First-principles data

Within DFT-r2SCAN, Hf₆AlN (112̄0) in R3̄ (4.1 Å film) is found to have a density of electronic states g(E) within roughly 0.2 eV on either side of the Fermi level of 0.917 states/eV per atom.
Within r2SCAN+SOC, Sc₈RuCu₂ (110) in C2/m (8.9 Å film) is found to have a density of electronic states g(E) within roughly 0.2 eV on either side of the Fermi level of 1.066 states/eV per atom.
Zr₅S₂ (001) in C2/c (9.6 Å film) was studied in DFT-HSE06, where its density of electronic states g(E) within roughly 0.2 eV on either side of the Fermi level equals 0.662 states/eV per atom.
Within DFT-PBEsol, AuBi₂Sb (101̄0) in R3̄m (11.2 Å film) is found to have a density of electronic states g(E) within roughly 0.2 eV on either side of the Fermi level of 0.501 states/eV per atom.
Within OFR2, NiCuSn₂ in P3̄m1 is found to have a density of electronic states g(E) within roughly 0.2 eV on either side of the Fermi level of 0.402 states/eV per atom and a Fermi-surface average of vF of 8.402 10⁵ m/s.
A film with its surfaces parallel to the (110) planes of Hf₃RuZn₂ (about 9 Å thick) was studied in DFT-HSE06, where its density of electronic states g(E) within roughly 0.2 eV on either side of the Fermi level equals 0.590 states/eV per atom.
Within DFT-r2SCAN, SrCaAu₂Zn₂ (112̄0) in P3̄m1 (9.0 Å film) is found to have a density of electronic states g(E) within roughly 0.2 eV on either side of the Fermi level of 0.524 states/eV per atom.
Ti2MnFe in P4/mmm was studied in DFT-PBEsol, where its density of electronic states g(E) within roughly 0.2 eV on either side of the Fermi level equals 0.662 states/eV per atom, its Fermi-surface average of vF equals 3.808 10⁵ m/s, its spin polarization near the Fermi level equals -31.25 %, its GH equals 87.99 GPa, its Hill-averaged Young's modulus equals 230.1 GPa and its C11 equals 371.1 GPa.
Within r2SCAN+rVV10, NbVMo₃ (110) in Cmcm (8.5 Å film) is found to have a density of electronic states g(E) within roughly 0.2 eV on either side of the Fermi level of 0.728 states/eV per atom.
PtAgBi₆ (112̄0) in R3̄ (3.5 Å film) was studied in DFT-PBEsol, where its density of electronic states g(E) within roughly 0.2 eV on either side of the Fermi level equals 0.448 states/eV per atom.
Within r2SCAN-L, PtNi₂CuAl₂ in P4mm is found to have a density of electronic states g(E) within roughly 0.2 eV on either side of the Fermi level of 0.477 states/eV per atom.
TiMo₃ (010) in Cmmm (9.0 Å film) was studied in DFT (LDA) (remark: doubtful), where its density of electronic states g(E) within roughly 0.2 eV on either side of the Fermi level equals 1.143 states/eV per atom.